{"compound": "Mo3Si", "space_group": "Pm-3n", "system": "Ag migration by the interstitial mechanism", "method": "r²SCAN", "Q_Bader(Ag), lowest-energy state [e]": -0.74, "local magnetic moment on Ag in the most stable configuration [μB]": 0, "ΔV_rel (ground state) [Å³]": 25.4, "shortest Ag–Si interatomic distance in the most stable configuration [angstrom]": 2.38, "shortest Ag–Mo interatomic distance in the most stable configuration [angstrom]": 2.74}
{"compound": "Ag_i in a-SiCN:H ([H] = 21 at.%)", "system": "charge state +1, averaged over the lowest-energy site in each cell", "method": "r²SCAN", "remark": "the glass is a bond-switching model; the guest binds to a flaw of the glass in some cells", "Ag Bader charge [e]": 0.53, "total magnetic moment [μB]": 0.0}